{"compound": "methyl-functionalized amorphous SiO2 (model of SiOCH) with 2.8 Si-CH3/nm² and 1.4 OH/nm²", "system": "MoCl5 adsorbed on a full inhibitor layer of bis(dimethylamino)dimethylsilane (bound by SiMe2(NMe2)2 + H* → SiC4H12N* + C2H7N; 0.7 per nm²), cell footprint 1.45 nm²", "method": "transition-state theory on optB88-vdW//r²SCAN+rVV10", "remark": "not checked against measurements; one patch of a glass that a learned potential made; the adsorbed precursor is ionized, so this holds only at about one per cell; the slab may have a lower form; with estimated vibrations", "Arrhenius activation energy of molecular desorption (400 °C) [eV]": 0.89, "log10 of the rate constant of molecular desorption in s⁻¹ (250 °C)": 8.0, "log10 of the rate constant of molecular desorption in s⁻¹ (400 °C)": 9.9, "log10 of the rate constant of molecular desorption in s⁻¹ (550 °C)": 11.1}